| crystal | symmetry | functional | remark | energy of mixing ΔE_mix (reference states: CdGa₄Sb₄S and CdGa₄Sb₄Te, both in space group R3m) [meV atom⁻¹] |
|---|---|---|---|---|
| Cd₂Ga₈Sb₈TeS | No. 6 | DFT-LDA | doubtful: it includes the strain energy of another functional's geometry | -1.071 |